vacant As site near the boundary between Al2O3 and In0.5Ga0.5As(110), 9.1 Å into the In0.5Ga0.5As from interface 2, the lower (110) face of In0.5Ga0.5As against Al2O3, at a site bonded to 2 Ga + 2 In
functional: HISS
remark: one site in one model; one charge is only metastable; the same calculation in HSE06 missed its lab check
transition level above valence band of In0.5Ga0.5As (+3/+1): -0.11 eV
transition level above valence band of In0.5Ga0.5As (+2/+1): -0.40 eV
transition level above valence band of In0.5Ga0.5As (+1/0): 0.99 eV
transition level above valence band of In0.5Ga0.5As (+1/-1): 0.95 eV
transition level above valence band of In0.5Ga0.5As (0/-1): 0.90 eV
transition level above valence band of In0.5Ga0.5As (-1/-2): 1.32 eV